DFT results

## YCoSi2 in Cmcm, r2SCAN structure, axes c < a < b
r2SCAN + spin-orbit coupling + Boltzmann transport with a constant mean free path results
remark: the same calculation in r2SCAN missed its lab check; so anisotropic that a polycrystal's value can lie far from the mean
apparent carrier density from the size of the mean Hall coefficient at 295 K: 3.72 ×10²² cm⁻³
Hall mobility at 295 K per nm of mean free path: 1.31 cm²/(V s)

## rhombohedral NaSnS2 in R-3m, crystal structure from r2SCAN
HSE06 + Boltzmann transport with a constant mean free path results
remark: the same calculation in r2SCAN missed its lab check; the lattice has imaginary phonons at 295 K in one or more functionals; so anisotropic that a polycrystal's value can lie far from the mean
apparent carrier density from the size of the mean Hall coefficient at 295 K: 7.90 ×10²² cm⁻³
Hall mobility at 295 K per nm of mean free path: 0.378 cm²/(V s)

## tetragonal BaIrGe3 in I4mm, crystal structure from r2SCAN
HSE06 + Boltzmann transport with a constant mean free path results
remark: the same calculation in r2SCAN missed its lab check; the mean Hall coefficient's sign depends on the scattering that is assumed
apparent carrier density from the size of the mean Hall coefficient at 295 K: 19.0 ×10²² cm⁻³
Hall mobility at 295 K per nm of mean free path: 0.154 cm²/(V s)

## Pt2CdZn in P4/mmm, r2SCAN structure
HSE06 + Boltzmann transport with a constant mean free path results
remark: the same calculation in r2SCAN missed its lab check
apparent carrier density from the size of the mean Hall coefficient at 295 K: 4.86 ×10²² cm⁻³
Hall mobility at 295 K per nm of mean free path: 1.07 cm²/(V s)